DFT results

Co2Ge3Te3 [R-3] by r2SCAN+rVV10 => hole mass in the heaviest direction 0.19 mₑ, holes' distance to the next band at their edge 0.81 eV, electrons' least distance to the next band, among the states near their edge 0.00 eV, holes' least distance to the next band, among the states near their edge 0.69 eV, complexity factor of the electrons 2.2